Computed values

compound & system & functional & remark & result \\
\hline
TiN(111) with a full monolayer of O at the next-layer N lattice sites and 1/3 ML H bonded to O & bis(ethylcyclopentadienyl)ruthenium adsorbed on a full inhibitor layer of 3-hexyne (bound by hexyne + H* → C6H11*; 3.1 per nm²), supercell area 1.62 nm², p_gas = 10 Pa & transition-state theory on optB88-vdW//r2SCAN+rVV10 & not checked against measurements; with estimated vibrations & log₁₀ of the equilibrium fractional surface coverage of the undissociated molecule at 250 °C, reactions excluded -7.3 \\
bare Ru(0001) & tricarbonyl(trimethylenemethane)ruthenium adsorbed on a full inhibitor layer of CF3C2H4SH (bound by CF3C2H4SH → C3H4SF3* + ½ H2; 5.7 per nm²), less one molecule per cell,, 1.57 nm² cell, gas at 10 Pa & transition-state theory on rev-vdW-DF2//r2SCAN+rVV10 & not checked against measurements; the reference layer relaxed to a lower form; with estimated vibrations & log₁₀ of the equilibrium fractional surface coverage of the undissociated molecule at 250 °C, reactions excluded -8.8 \\
amorphous RuO2 film on Ru(0001) bearing 3.8 OH/nm² (model of the native oxide on Ru) & tetrakis(dimethylamido)hafnium adsorbed on a full inhibitor layer of acetylacetone (enol) (bound by Hacac + OH* → C5H7O2* + H2O; 2.5 per nm²), supercell area 1.57 nm², p_gas = 10 Pa & transition-state theory on optB88-vdW//r2SCAN+rVV10 & not checked against measurements; its electronic state is in doubt; one patch of a glass that a learned potential made; with estimated vibrations & log₁₀ of the equilibrium fractional surface coverage of the undissociated molecule at 250 °C, reactions excluded -2.7 \\
amorphous SiO2 with 4.1 OH per nm² & MoCl5 adsorbed on a full inhibitor layer of phenol (bound by phenol + OH* → C6H5O* + H2O; 4.1 per nm²), less one molecule per cell,, 1.45 nm² cell, gas at 10 Pa & transition-state theory on rev-vdW-DF2//r2SCAN+rVV10 & not checked against measurements; one patch of a glass that a learned potential made; the slab has a lower form; with estimated vibrations & log₁₀ of the equilibrium fractional surface coverage of the undissociated molecule at 400 °C, reactions excluded -8.9 \\